First-principles data

At the GGA-PBEsol level, O substituting for N (site 1 of 2) in Mg3WN3 in Cmcm (8.33% O) shows a density of states within about 0.4 eV of the Fermi level of 0.203 states/eV per atom.
According to HSE, the (100) surface of TiSr2O3F2 in P4/nmm, No. 129 (d_slab = 9.4 Å) has a mean distance to the nearest neighbour of 2.116 Å, a distance between the film's outermost nuclei of 9.494 Å and a shortest distance between two atoms of 1.697 Å.
At the r2SCAN+SOC level, an Au dopant on a Cu site (Au_Cu) (site 3 of 3) in Cu9Hf2Sc in C2/m, No. 12 (substitution level 1/27) (remark: doubtful: it includes the strain energy of another functional's geometry) shows a substitution energy of -0.35 eV.
At the MS-B86bl level, Pb substituting for Al in RhCuAl2 in Fm-3m (1 in 16) shows a density of states within about 0.4 eV of the Fermi level of 0.366 states/eV per atom.